Calculated properties

formula	symmetry	case	method	¹³C hyperfine tensor eigenvalue with the smallest absolute value [MHz]	¹³C hyperfine principal value A_2 (intermediate in magnitude) [MHz]	¹³C hyperfine principal value A_zz (largest in magnitude) [MHz]	core polarisation term of the ¹³C isotropic HFCC [MHz]
4H-SiC	P63mc	P on Si's site next to interstitial N, 4H polytype, charge +1, spin 1/2, on the quasi-cubic site of Si, about C1 symmetry, nucleus: C with 1 P at 1.80 Å and 3 Si at 1.88 to 1.93 Å, 2.72 Å from the atom with the most spin	HSE06	14.9	15.0	24.7	-2.69